When Re substituting for W in WGe2 [I4/mmm] (1 in 9) is calculated with DFT (LDA), the density of states within about 0.4 eV of the Fermi level is 0.265 states/eV per atom.